Calculated properties

reaction Ru(CH2CHCHCH2)(PhEt)* + O* → Ru(CH2CHCHCH)(PhEt)* + OH* on Ru(10-15), PhEt: ethylbenzene; r²SCAN+rVV10//rev-vdW-DF2 (remark: this method puts whole depositions too far uphill); energy change of the surface reaction, each species adsorbed on its own -1.46 eV
bare Mo(110), reaction MoO2Cl2 → MoOCl2* + O* at a full inhibitor layer of 1-hexyne (bound by BuCCH → C6H9* + ½ H2; 5.9 per nm²), less one molecule per cell,, 1.54 nm² cell; optB88-vdW//r²SCAN+rVV10 (remark: not checked against measurements; other bonds change too); E(adsorbed products) − E(separated reactants) -3.21 eV